Computed values

YS2 [Pnma]
functional: DFT-r2SCAN
volume: 20.2 Å³/atom

Sr6As2PSe [P2_1/c]
functional: r²SCAN+rVV10
nearest-neighbour Sr–P distance: 2.92 Å
nearest-neighbour Sr–Se distance: 3.02 Å
nearest-neighbour Sr–As distance: 3.16 Å

Ag2PtSc3 [P4/mmm]
functional: DFT-r2SCAN
mean Sc Bader volume: 11.4 Å³
mean Pt Bader volume: 27.4 Å³
mean Ag Bader volume: 26.7 Å³

CuRb2Cs3Sb2 [R-3m]
functional: r²SCAN+rVV10 shifted to the HSE06 gap
refractive index for 589 nm light polarised normal to the c axis: 3.09
refractive index along the c axis at 589 nm: 4.14